DFT results

the gas-phase reaction Al(N(CH3)2)I2 → AlHI2 + CH3NCH2 by transition-state theory on ωB97M(2)//PBE0-D3(BJ) with Lindemann falloff (remark: the same calculation in ωB97M-V missed its lab check on main-group rates; the saddle lies below the separated products) => lg(k/s⁻¹) at 300 °C in 100 Pa of N$_2$ -2.1